Crystal  Symmetry  Case  Functional  Distance between Bi and its nearest neighbor In in the 0 charge state [Å]  off-centre displacement of the Bi atom at charge 0 [Å]
ordered InAs₀.₂₅P₀.₇₅  P4̄3m, no. 215  substitutional Bi on the P site, ordered phase of the alloy  DD-RSH-CAM  2.79  0.01